Computed values

Within HSE06 on r2SCAN geometries, 3C-SiC (F-43m) with Tl on 3.12% of the C sites (1.5×10²¹ cm⁻³) (periodic array of neutral dopants, at the undoped r2SCAN lattice, no spin-orbit coupling) (remark: not checked against measurements) is found to have a computed center energy of the second-lowest minority-spin in-gap band relative to E$_v$ of 2.33 eV, a computed onset of the second-lowest minority-spin impurity band within the bandgap above E$_{VBM}$ of 2.12 eV, a computed upper edge of the second-lowest minority-spin in-gap impurity band relative to the VBM of 2.53 eV, a filling of the second-lowest spin-minority impurity band within the gap of 50 %, a Tl weight of the second-lowest minority-spin in-gap impurity band of 31 % and a fraction of the second-lowest minority-spin in-gap impurity band localized on the neighbors of Tl of 26 %.
One impact of a neutral 75 eV Ar atom on (100)-oriented Si slab with a 2×1 reconstruction and every dimer atom singly terminated by F (normal incidence, aimed at a point 0.1 Å from the middle of the widest gap between the top atoms, trajectory passing 1.89 Å from a Si atom 1.2 Å below the top and 0.15 Å from a Si atom 2.5 Å below the top, slab at 0 K, depth measured down from the host's highest atom, negative above it) was studied in r2SCAN molecular dynamics (remark: one trajectory, not a mean), where its change in potential energy ΔU at t = 504.9 fs equals 14.16 eV.
Within r2SCAN, GaAlAs2 (P-4m2) with S on 1.56% of the As sites (3.4×10²⁰ cm⁻³) (ordered alloy, periodic array of neutral dopants, at the undoped r2SCAN lattice, no spin-orbit coupling) (remark: the same calculation in HSE06 missed its lab check; the sampled k-points may miss some valleys) is found to have a Fermi level position above the VBM of 1.767 eV, an energy upshift ΔE of the fundamental absorption edge of 0.275 eV, an electron conductivity effective mass of 0.279 m_e and an intraband plasma frequency of 1.30 eV.
An O atom (neighbours Zn at 1.95 Å (which has 4 O), Zn at 2.04 Å (5 O), Zn at 2.05 Å (4 O), Zn at 2.11 Å (4 O); 1.92 Å from the defect) at an O vacancy (charge +2; the missing O was bonded to 4 Zn; nearest metals Zn at 1.9 Å, Zn at 2.0 Å, Zn at 2.1 Å, Zn at 2.5 Å and Zn at 2.9 Å) in amorphous indium-zinc oxide (1:5 In:Zn) (broadening of 1 eV, energy axis shifted so the ZnO peak matches experiment) was studied in LAK with a full core hole on r2SCAN geometries (remark: such values missed their lab check; a learned potential made the glass), where its O K-edge absorption onset at a cross section of 0.25 Mb equals 532.00 eV, its intensity-weighted mean energy of the O K-edge absorption (528–548 eV) equals 538.17 eV, its O K-edge XANES peak energy (peak 1 of 2) equals 534.6 eV and its photon energy of O K-edge absorption peak 2 of 2 equals 543.1 eV.
Gold substituting for magnesium in MgZn$_3$Se$_4$ in P$\bar{4}$3m (ordered alloy) was studied in r2SCAN with HSE06 band edges (remark: this method missed its lab check), where its highest stable charge state equals 1 e and its lowest stable defect charge state equals -1 e.
Within ωB97M-V/SMD//B3LYP-D4, the aqueous reaction H2O2 + Si(OH)3(NHSi(OH)3) → Si(OH)3(NH2) + Si(OH)3(OOH) (undissociated molecules at 1 mol/L in pure water, no explicit solvent) (remark: checked against only a few measurements) is found to have a Gibbs free energy change for the reaction at 25 °C of -17.6 kJ mol⁻¹ and an electronic reaction energy of -5.4 kJ mol⁻¹.
Within rev-vdW-DF2, atomic Al adsorbed on Al/Ir-terminated IrAl(110) precovered with 3.9 Al per nm² (surface cell area 1.02 nm²) is found to have a minimum adsorbate–surface Al–Ir distance of 2.57 Å and a nearest-neighbor distance from adsorbate Al to surface Al of 2.89 Å.
Within r2SCAN on HSE06 geometries, fluorine substituting for oxygen complexed with fluorine substituting for oxygen in rutile (TiO$_2$) (charge +1, spin 1/2, about C1 symmetry, nucleus: Ti with 6 O at 2.01 to 2.04 Å, with the most spin) (remark: hardly checked against measurements for such a metal; this charge is never the stable one; much of the isotropic part may be the PAW potential's error; the orbital term is left out, and may be large; in a test radical the isotropic part was over 25% off the all-electron value) is found to have a ⁴⁷Ti isotropic hyperfine coupling constant of 8.74 MHz.
Within HSE06, gold substituting for aluminum in InAl$_3$As$_4$ in P$\bar{4}$3m (ordered alloy) (remark: spin-orbit coupling matters here, and is left out; less sure for a partly filled d or f shell) is found to have a trap level E$_t$ − E$_v$ (-/2-) of 1.15 eV and a trap depth E$_c$ − E$_t$ (-/2-) of 1.00 eV.
Within HSE06, nitrogen substituting for oxygen complexed with gallium substituting for zinc in ZnO (charge +1, spin 1/2, about Cs symmetry, nucleus: N with 1 Ga at 1.89 Å and 3 Zn at 1.99 to 2.15 Å, part of the defect and with the most spin) is found to have a principal component of A(¹⁴N) with the smallest absolute value of -11.7 MHz, a ¹⁴N A-tensor eigenvalue of intermediate magnitude of -12.1 MHz, a largest-magnitude principal value of the ¹⁴N hyperfine tensor of 86.2 MHz and a core polarisation term of the ¹⁴N isotropic HFCC of -33.5 MHz.
Within HSE06, Li on Ga's site next to P on N's site in wurtzite GaN in P63mc (charge -1, spin 1/2, about C3v symmetry, nucleus: N with 4 Ga at 1.95 to 1.96 Å, 3.4 Å from the atom with the most spin, mean of 3 alike) is found to have an isotropic part of the nitrogen-14 hyperfine tensor of 5.02 MHz, an axial part b of the ¹⁴N hyperfine interaction (A∥ = a$_{iso}$ + 2b) of 1.78 MHz, a ¹⁴N nuclear quadrupole coupling constant of 0.25 MHz, an asymmetry parameter η of 0.14, an atomic spin population (Voronoi partitioning) of 0.033 electrons and a s contribution to the site's PAW-sphere spin magnetisation of 0.002 electrons.
A silicon antisite on the hafnium site complexed with boron substituting for silicon in hafnon (HfSiO$_4$) (charge -1, Cs symmetry, local vibrational mode: the 3rd highest of 3, in a phonon gap) was studied in r2SCAN (remark: its lab check passed, but had no case like this), where its harmonic vibrational frequency shift on substituting ¹⁰B for the defect's ¹¹B equals 11.0 cm-1.
wurtzite GaN with 8.33% Zn and 8.33% Sn on the cation sublattice (zero stress, single Ga$_{40}$Zn$_4$Sn$_4$N$_{48}$ SQS, homogeneous polarization switching via the nonpolar h-BN-like phase) was studied in PBEsol (remark: not checked against measurements), where its energy barrier for polarization reversal equals 405.1 meV per formula unit, its ΔE(reversed − initial), same dopant site occupancy equals 1.3 meV per formula unit and its spontaneous polarisation along c, taken as half the switched charge equals 130.4 μC/cm².
the dissociation of adsorbed (CH$_3$)$_3$CNH$_2$ to adsorbed CH$_3$C(CH$_2$)(CH$_3$)NH$_2$ and H on Mo(110) with 2.3 preadsorbed acetylacetonate ligands per nm² (1.75 nm² cell, acac: acetylacetonate) was studied in rev-vdW-DF2 (remark: this method missed its lab check on clean surfaces' barriers; the layer has a lower arrangement that the search missed; the clean surface's cell may differ in width), where its E$_{TS}$(covered) − E$_{TS}$(clean), both relative to the gas phase equals 0.53 eV.
Within r2SCAN ΔSCF on r2SCAN+rVV10 geometries, an O atom (bonded to C and Ti) of intact adsorbed Ti(OiPr)4 on bare Cu(111) (coverage 0.67 per nm²) (remark: its lab check passed, but had no case like this; the hole is probably overscreened in this small cell; a charge-transfer final state, so the main line may lie higher) is found to have an O 1s binding energy (referenced to the Fermi level, calibrated to one measured line) of 532.37 eV.
Ru thermal ALD on Ru(10$\bar{1}$5) with Ru(dmpd)2 as precursor and O$_2$ as co-reactant (doses: 10 Pa for 2 s then 100 Pa for 10 s, with 5 s purges, dmpd: 2,4-dimethylpentadienyl) was studied in a mean-field microkinetic model on RPBE//rev-vdW-DF2 (worse than guessing on published processes) (remark: this model missed its lab check; every site acts as a step edge in the model; the precursor already loosens a ligand as it lands; the model has no sink for the precursor's carbon, so any that stays limits growth; saturation is unsure, as dense layers rebuild the surface; self-limited growth), where its net GPC (Ru, 200 °C) equals 0.84 atoms/nm².
Within LDA, Zn$_{0.67}$Mg$_{0.33}$O (wurtzite), Si content 2.08% of cation sites, compensating cation vacancies 2.08% of cation sites (fully relaxed, single Zn$_{30}$Mg$_{16}$SiO$_{48}$ SQS, single domain) (remark: not checked against measurements) is found to have a piezoelectric tensor component e$_{33}$ of 1.47 C/m², a piezoelectric tensor component e$_{31}$ of -0.68 C/m², a piezoelectric tensor component e$_{15}$ of -0.49 C/m² and an e31,f piezoelectric coefficient of a substrate-clamped film of -1.48 C/m².
Within PBEsol at r2SCAN's lattice, an interstitial hydrogen atom in ZrSiO$_4$ in I4$_1$/amd (charge state +1, C1 symmetry) is found to have a H-O bond distance at the defect site of 1.025 Å and a H···O distance from the defect H atom to the nearest acceptor it points toward of 1.756 Å.
Within r2SCAN+rVV10, an N atom (bonded to 2 C, and to Hf of the surface) of intact adsorbed pyridine on fluorine-terminated m-HfO$_2$(001) with a bridging F density of 7.6 nm⁻² (surface coverage 0.95 nm⁻²) (remark: one of several forms of this termination; the surface is metastable, as it has a lower form) is found to have a d(N–C) of 1.34 Å, an adsorbate–substrate bond distance d(N–Hf) of 2.36 Å and a vertical distance above the highest heavy atom of the adsorbate-free surface of 1.1 Å.
AlAs:Si (F-43m, N_Si = 6.8×10²⁰ cm⁻³, 3.12% of Al sites) (neutral dopants in a periodic supercell, undoped r2SCAN lattice parameters, without SOC) was studied in r2SCAN (remark: not checked against measurements), where its free-electron-to-donor ratio n/N$_D$ equals 1.
perovskite BaTiO$_3$ with 4 Ba replaced by Na and 4 Ti by Ta in a supercell of 8 formula units (one special quasirandom structure, stress-free) was studied in HSE06 on r2SCAN+rVV10 geometries (remark: not checked against measurements), where its E − 0.5 E(perovskite BaTiO$_3$) − 0.5 E(perovskite NaTaO$_3$) equals 109.2 meV per formula unit.
Within r2SCAN ΔSCF on r2SCAN+rVV10 geometries, an O atom (in C2H6GaO; bonded to H and Ga, and to Ga of the surface; donating an H bond to O) of the adsorbed product of the step O-GaEt2* + H2O → O-GaEt(OH)* + C2H6 (earlier: GaEt3 binds at O-H and loses Et as C2H6) on amorphous InGaZnO4 with 6.9 OH per nm² (coverage 0.86 per nm²) (remark: not checked against measurements; one small patch, and a learned potential made the glass; the surface is metastable, as it has a lower form; the product may have lower forms) is found to have a ΔE$_B$(O 1s) relative to O bound to 2 H in H$_2$O(g) of -3.59 eV, an initial-state contribution to the oxygen 1s chemical shift from oxygen with 2 bonded hydrogen neighbours in H$_2$O vapour of -0.24 eV and a final-state contribution to the O 1s core-level shift relative to O bonded to 2 H in gas-phase H$_2$O of -3.35 eV.
Within RPBE on rescaled r2SCAN geometries, a neutral silicon vacancy defect in MoSi$_2$ in I4/mmm (with pure silicon as the reservoir for the removed atom) (remark: not checked against measurements; vacancy energies converge slowly with the cell's size in this crystal) is found to have a defect formation enthalpy ΔH$_f$ of 2.14 eV.
F-43m SiGe with [Zn_Ge] = 1.5×10²¹ cm⁻³ (6.25% of Ge sites) (chemically ordered alloy, periodic neutral impurities, r2SCAN lattice of the undoped host, spin-orbit coupling neglected) was studied in TASK on r2SCAN geometries (remark: the same calculation in HSE06 missed its lab check), where its optical effective mass of the undoped host at the same hole concentration in the rigid-band approximation equals 0.364 m_e and its unscreened plasma energy of the undoped host in the rigid-band approximation at the same hole concentration equals 3.33 eV.